Simulation summary

Calculations on the reaction MoF6 → MoF5* + F* at a full inhibitor layer of butanethiol (bound by BuSH → C4H9S* + ½ H2; 6.1 per nm²) on bare W(110) (1.48 nm² cell) with rev-vdW-DF2//r²SCAN+rVV10 (remark: not checked against measurements; from a constrained structure, not a true saddle; other bonds change too; the inhibitors move aside, over an unknown barrier; the top may be a constrained point on the way into the layer) yield a transition-state energy (relative to the separated reactants) of 0.94 eV and a shift of the transition-state energy by the inhibitor (inhibited less uninhibited surface, each at its best site) of 3.55 eV.
Calculations on the reaction [C2H4S2]H* + MoO2Cl2 → [C2H4S2]MoO2Cl* + HCl at a full inhibitor layer of 1,2-ethanedithiol (bound by ethanedithiol → C2H5S2* + ½ H2; 3.4 per nm²) on bare TiN(100) (1.78 nm² cell) with rev-vdW-DF2//r²SCAN+rVV10 (remark: not checked against measurements; a higher saddle may lie on the way; an unconfirmed saddle; the reference layer relaxed to a lower form) yield a transition-state energy (relative to the separated reactants) of -0.91 eV and an activation barrier (from the adsorbed state) of 0.79 eV.
With r²SCAN+rVV10, we obtain for the reaction Ru(EtCp)2 → C14H17Ru* + H* (by C-H scission; Ru(EtCp)2 = bis(ethylcyclopentadienyl)ruthenium) on bare Cu(100) (1.01 nm² cell) (remark: this method missed its lab check on barriers) a transition-state energy (relative to the separated reactants) of -0.12 eV.
With HSE06-D3(BJ)//r²SCAN+rVV10, we obtain for the reaction O-[C5H10F3Si]* + Ru(EtCp)2 → O-Ru(EtCp)* + [C5H10F3Si]EtCp (Ru(EtCp)2 = bis(ethylcyclopentadienyl)ruthenium) at a full inhibitor layer of (dimethylamino)dimethyl(3,3,3-trifluoropropyl)silane (bound by SiMe2(C2H4CF3)(NMe2) + H* → SiC5H10F3* + C2H7N; 2.1 per nm²), less one molecule per cell, on amorphous SiO₂ surface bearing 4.1 OH groups per nm² (A = 1.45 nm² per cell) (remark: not checked against measurements; a higher saddle may lie on the way; an unconfirmed saddle; one patch of a glass that a learned potential made; the slab has a lower form) a transition-state energy (relative to the separated reactants) of 2.89 eV and an activation barrier (from the adsorbed state) of 4.09 eV.
Calculations on the reaction [C4H9S]* + CoCp2 → C5H5* + [C4H9S]Co(C5H5) (CoCp2 = bis(cyclopentadienyl)cobalt) at a full inhibitor layer of butanethiol (bound by BuSH → C4H9S* + ½ H2; 5.7 per nm²), less one molecule per cell, on bare Ru(0001) (1.57 nm² cell) with optB88-vdW//r²SCAN+rVV10 (remark: not checked against measurements; from a constrained structure, not a true saddle; the true top may be higher) yield a transition-state energy (relative to the separated reactants) of 1.42 eV and an activation barrier (from the adsorbed state) of 2.09 eV.
Calculations on the reaction [C2H5O]* + Hf(MeCp)2Me(OMe) → Me* + [C2H5O]Hf(MeCp)2(OMe) (Hf(MeCp)2Me(OMe) = methoxo(methyl)bis(methylcyclopentadienyl)hafnium) at a full inhibitor layer of ethanol (bound by EtOH + OH* → C2H5O* + H2O; 5.9 per nm²), less one molecule per cell, on amorphous HfO₂ surface bearing 6.7 OH groups per nm² (A = 1.19 nm² per cell) with r²SCAN+rVV10 (remark: not checked against measurements; from a constrained structure, not a true saddle; one patch of a glass that a learned potential made) yield a transition-state energy (relative to the separated reactants) of 1.82 eV and an activation barrier (from the adsorbed state) of 2.78 eV.
With HSE06-D3(BJ)//r²SCAN+rVV10, we obtain for the reaction O-H* + MoO2(acac)2 → O-MoO2(acac)* + Hacac (MoO2(acac)2 = bis(acetylacetonato)dioxomolybdenum) at a full inhibitor layer of (dimethylamino)trimethylsilane (bound by SiMe3(NMe2) + H* → SiC3H9* + C2H7N; 2.7 per nm²) on amorphous Al₂O₃ surface bearing 7.2 OH groups per nm² (A = 1.11 nm² per cell) (remark: not checked against measurements; from a constrained structure, not a true saddle; one patch of a glass that a learned potential made; the slab has a lower form; the true top may be higher) a transition-state energy (relative to the separated reactants) of 0.63 eV and an activation barrier (from the adsorbed state) of 1.64 eV.